Computed values

Sc3Sb2Se [Immm]; r2SCAN+rVV10; shear modulus 48 GPa; Young's modulus 118 GPa
In24AgAs7Se48 [P1]; r2SCAN+rVV10; shear modulus 9 GPa; Young's modulus 25 GPa
titanium digermanide [P6_222]; r2SCAN meta-GGA; shear modulus 100 GPa; Young's modulus 236 GPa
Ca2BiCrO6 [P21/c]; r2SCAN+rVV10; shear modulus 81 GPa; Young's modulus 209 GPa
NbTiSbO6 [P-1]; r2SCAN meta-GGA; shear modulus 63 GPa; Young's modulus 159 GPa
BaTeS3 [Pnma]; r2SCAN meta-GGA; shear modulus 15 GPa; Young's modulus 37 GPa
Au2Pd3Pr [P6/mmm]; r2SCAN meta-GGA; shear modulus 51 GPa; Young's modulus 136 GPa
TiFeB3 [Cmcm]; r2SCAN meta-GGA; shear modulus 221 GPa; Young's modulus 506 GPa
Hf16CrZn15O48 [P1]; r2SCAN meta-GGA; shear modulus 77 GPa; Young's modulus 206 GPa
GeSeS [P21/c]; r2SCAN meta-GGA; shear modulus 7 GPa; Young's modulus 16 GPa
CdHgO2 [C2/m]; r2SCAN meta-GGA; shear modulus 14 GPa; Young's modulus 39 GPa
Ti2Ge [I4/mmm]; r2SCAN+rVV10; shear modulus 67 GPa; Young's modulus 172 GPa
HgMg3Te4 [P-43m]; r2SCAN meta-GGA; shear modulus 13 GPa; Young's modulus 36 GPa
In3Se4 [R-3m]; r2SCAN+rVV10; shear modulus 20 GPa; Young's modulus 51 GPa
Al5Hf2Ge [P4/mmm]; r2SCAN meta-GGA; shear modulus 91 GPa; Young's modulus 216 GPa
PbGeO4 [I4_1/a]; r2SCAN+rVV10; shear modulus 52 GPa; Young's modulus 140 GPa